First-principles data

| Compound | System | Functional | Zero-point correction to the activation barrier [eV] | Zero-point correction to the reaction energy (to the separated products) [eV] |
|---|---|---|---|---|
| Si(111), with one H on each top Si atom | etch step (*Si)SiHCl2 → *SiH + SiCl2(g) (SiCl2 leaving), 1.15 nm² cell | r2SCAN+rVV10 | -0.07 | -0.07 |